Q: What does GGA-PBE give for Pd2InSb [Pmma]?
A: The unit cell dimension a is 5.626 Å, the b is 4.167 Å, the lattice parameter c is 7.108 Å, the mass density is 8.956 g/cm³, the avg. NN distance rNN is 2.758 Å and the smallest first-neighbour distance of antimony is 2.743 Å.

Q: What does r²SCAN give for Ti6ZnSb [P-6m2, hexagonal] (under 7.5 GPa)?
A: The unit cell dimension a is 5.665 Å, the lattice parameter c is 4.623 Å, the mass density is 6.130 g/cm³, the avg. NN distance rNN is 2.821 Å and the average distance from the Zn site to its 12 nearest neighbors is 2.828 Å.

Q: What does GGA-PBE give for TaNb6N7 [P-6m2, hexagonal] (+2.4% isotropic strain within the (0001) plane)?
A: The unit cell dimension a is 3.030 Å, the lattice parameter c is 20.04 Å, the mass density is 8.717 g/cm³, the avg. NN distance rNN is 2.259 Å, the smallest first-neighbour distance of niobium is 2.258 Å and the d_max from Nb to its first coordination shell is 2.268 Å.

Q: What does GGA-PBE give for a 2D sheet of VAsBr?
A: The unit cell dimension a is 3.499 Å, the avg. NN distance rNN is 2.521 Å and the thickness t measured between outermost atomic centres is 3.122 Å.

Q: What does GGA-PBEsol give for PbCdTe2 [R-3m, rhombohedral]?
A: The unit cell dimension a is 4.405 Å, the lattice parameter c is 21.49 Å, the mass density is 7.930 g/cm³ and the avg. NN distance rNN is 3.067 Å.

Task: estimate the GGA-PBE result for BiMn2SbO6 [R3, rhombohedral].
Answer: unit cell dimension a 5.597 Å, lattice parameter c 14.09 Å, mass density 6.991 g/cm³ and avg. NN distance rNN 2.034 Å

Task: estimate the GGA-PBEsol result for Pb4Mg4S7Se [Cm, monoclinic] (-0.5% isotropic strain within the (100) plane).
Answer: unit cell dimension a 16.64 Å, b 8.597 Å, lattice parameter c 5.981 Å, mass density 4.773 g/cm³, avg. NN distance rNN 2.566 Å and smallest first-neighbour distance of magnesium 2.435 Å

Task: estimate the GGA-PBEsol result for Mg2TiGeO6 [R3, rhombohedral].
Answer: unit cell dimension a 5.018 Å, lattice parameter c 13.78 Å, mass density 4.397 g/cm³ and avg. NN distance rNN 1.902 Å

Task: estimate the GGA-PBEsol result for Mg2WB6 [P6/mmm, hexagonal].
Answer: unit cell dimension a 3.011 Å, lattice parameter c 10.48 Å, mass density 5.997 g/cm³ and avg. NN distance rNN 1.969 Å

Task: estimate the rev-vdW-DF2 result for Pd2Se3S [P2_1, monoclinic] (+2% isotropic strain within the (001) plane).
Answer: unit cell dimension a 5.894 Å, b 5.992 Å, lattice parameter c 7.002 Å, mass density 6.470 g/cm³, avg. NN distance rNN 2.374 Å and smallest first-neighbour distance of palladium 2.417 Å

Task: estimate the GGA-PBE result for SiGe [Pmma].
Answer: unit cell dimension a 3.970 Å, b 3.965 Å, lattice parameter c 11.23 Å, mass density 3.784 g/cm³ and avg. NN distance rNN 2.420 Å

Q: What does GGA-PBEsol give for B2 PdIn (under 6 GPa)?
A: The unit cell dimension a is 3.206 Å, the mass density is 11.15 g/cm³, the avg. NN distance rNN is 2.777 Å, the smallest first-neighbour distance of palladium is 2.777 Å, the d_max from Pd to its first coordination shell is 2.777 Å and the relative change in volume ΔV/V0 is -3.827 %.
Measurements on PdIn (B2, Pm-3m) at ambient pressure find a = 3.25 Å.